HfGeSi4N8 in I-4 | r²SCAN (remark: doubtful: it includes the strain energy of another functional's geometry) | formation energy referenced to the I-42d phases of GeSi2N4 and HfSi2N4 63.53 meV atom⁻¹